Compound; Symmetry; Method; Formation energy [eV per atom]
BaGeF6; R-3; optPBE-vdW; -3.20
BaSrMg4In2Ga2; Amm2; r2SCAN+SOC; -0.39